1. interstitial C atom at the TiN(111)/Al₃Sc(111) coincidence interface with N termination on the TiN side, areal solute density 1/0.87 nm⁻², commensurate 1:4 surface cells, θ = 0°, ε(TiN) = -3.4%, -3.4%: RPBE (remark: not checked against measurements; an idealized interface, with no sites tried inside the TiN) interstitial segregation energy from bulk Al₃Sc at the lowest-energy segregation site (negative if exothermic) -0.10 eV